Computed values

According to DD-r²SCAN, the vacancy–scandium complex (Vac_Si–Sc_Si) in 4H-SiC (hk configuration on the Si sublattice, M = 2 μB (q = -1) and 3 μB (q = -2), metastable geometry in the -1 charge state) (remark: the same atoms are lower as another defect; may be a broken-symmetry spin state; the spin is unsure; the pair isn't bound at some charges) has a mass-weighted displacement ΔQ between the charge states (-1/-2) of 0.62 amu^½ Å and a largest displacement of an atom between the charge states (-1/-2) of 0.08 Å.